First-principles data

CrB2 in R-3m by r2SCAN -> formation energy -0.3 eV/atom; vs lab value: CrB2 (hexagonal, P6/mmm): formation enthalpy = -125.5 kJ/mol (298 K)
Zr3BeO in Cmcm, #63 by r2SCAN -> bulk modulus 140 GPa